Simulation summary

Task: estimate the r2SCAN+rVV10 result for H2S/a-SiO2 (dried surface, strained exposed Si, 1.4 free OH nm⁻²) (coverage 0.69 per nm², intact) (remark: one small patch, and a learned potential made the glass; the surface is metastable, as it has a lower form).
Answer: length of the shortest adsorbate-to-surface S-Si bond 2.41 angstrom and largest change in S-H bond length on adsorption 0.004 angstrom

Task: estimate the r2SCAN+rVV10 result for adsorbed SOCl2 on clean Pnma NiSi(010), with b the shortest cell edge (coverage 0.89 per nm², intact) (remark: the thin slab distorts; the surface is metastable, as it has a lower form; at best metastable, as a reacted form is lower in r2SCAN+rVV10).
Answer: length of the shortest adsorbate-to-surface S-Si bond 2.52 angstrom, length of the shortest adsorbate-to-surface Cl-Ni bond 2.26 angstrom, length of the shortest adsorbate-to-surface O-Si bond 1.74 angstrom, largest change in S-Cl bond length on adsorption 0.313 angstrom and largest change in S-O bond length on adsorption 0.139 angstrom